Computed values

hexagonal gallium nitride, Al–Mg complex (Al_Ga–Mg_Ga), charge 0, spin 1/2, about C1 symmetry, nucleus: Mg with 4 N at 2.04 to 2.05 Å, part of the defect, 2.05 Å from the atom with the most spin / hybrid DFT (HSE06) (remark: may not be the lowest state of this charge; not fully relaxed; the cell is far too small for this state; the isotropic part lacks core polarization) / smallest-magnitude principal value of the ²⁵Mg hyperfine tensor 1.68 MHz / intermediate-magnitude principal value of the ²⁵Mg hyperfine tensor 2.18 MHz / magnesium-25 hyperfine interaction along the principal axis of strongest coupling 2.19 MHz